DFT results

[WC] NbMo2Al12 in Cm (remark: doubtful: it includes the strain energy of another functional's geometry): alloy formation enthalpy from the Cm parent compounds MoAl4 and NbAl4 = 16.15 meV/atom